Task: estimate the r2SCAN+rVV10 with HSE06 band edges result for Co (0001) on BeO (11−20).
Answer: n-SBH 5.10 eV

Q: What does r2SCAN with HSE06 band edges give for PdCu on GaN(000-1) (remark: this method failed its lab check)?
A: The n-SBH is 1.92 eV and the p-SBH is 1.24 eV.

Task: estimate the HSE06 with spin–orbit coupling result for the interface of GaSb with Al$_{0.875}$Ga$_{0.125}$Sb, (110) orientation, at the in-plane lattice constant of GaSb.
Answer: CBO (Al$_{0.875}$Ga$_{0.125}$Sb − GaSb) 0.418 eV, VBO (GaSb − Al$_{0.875}$Ga$_{0.125}$Sb) 0.365 eV, calculated energy gap of GaSb 0.593 eV and calculated energy gap of Al$_{0.875}$Ga$_{0.125}$Sb 1.376 eV

Task: estimate the r2SCAN+rVV10 with HSE06 band edges result for Fm-3m Mg2Si(111) on Cmc21 Ca3Ti2O7(100).
Answer: VBO (Mg$_2$Si − Ca$_3$Ti$_2$O$_7$) 3.51 eV and CBO (Mg$_2$Si − Ca$_3$Ti$_2$O$_7$) 0.02 eV